Simulation summary

r2SCAN+rVV10 run on Au₁ on 1.5% biaxially strained (tensile) monolayer WSe2 finished: distance to the nearest Se atom (at the easiest hop's saddle) = 2.47 Å, height above the clean surface's outermost atom (at the easiest hop's saddle) = 2.37 Å, Bader charge (at the easiest hop's saddle) = -0.16 e, magnitude of its Hirshfeld spin moment (at the easiest hop's saddle) = 0.66 μB